Within PBEsol, Ca3Au8 in Im-3m is found to have an E_f of -0.50 eV/atom.
Within PBE, Ag1 Na1 Nb1 O6 Ta1 in R3 (remark: doubtful: it includes the strain energy of another functional's geometry) is found to have an E_f of -2.28 eV/atom.
ordered Nb₀.₅Ta₀.₅TiSi₂ in Pmmm was studied in vdW-DF-cx (remark: doubtful: it includes the strain energy of another functional's geometry), where its E_f equals -0.48 eV/atom.
La1 Li1 Se8 W2 in I-4 was studied in r2SCAN (remark: doubtful: it includes the strain energy of another functional's geometry), where its E_f equals -0.70 eV/atom.
Within PBEsol, H1 I1 Li6 S2 in C2 is found to have an E_f of -1.05 eV/atom.
Within MACE-MPA-0 (machine-learned potential), ordered AlSb₀.₇₅P₀.₂₅ in P-43m is found to have an E_f of -0.24 eV/atom.
Within PET-OMat-S (machine-learned potential), Mn1 Se4 Sr1 Ti1 in Imma is found to have an E_f of -1.02 eV/atom.
TiSi3O8 in I-42d (I-4 order) was studied in RPBE (remark: doubtful: it includes the strain energy of another functional's geometry), where its E_f equals -2.56 eV/atom.